First-principles data

| Formula | Space group | System | Method | Remark | Surface energy [J/m²] |
|---|---|---|---|---|---|
| PdAu₂Sn₂Sb₂ (palladium gold tin antimonide) | C2/m, no. 12 | (110) facet, 7.9 Å thick | PET-OMat-S (machine-learned potential) | - | 0.50 |
| intermetallic MoPd₂(100) | Cmcm, no. 63 | 12.3 Å thick | r2SCAN+SOC | doubtful: it includes the strain energy of another functional's geometry | 2.35 |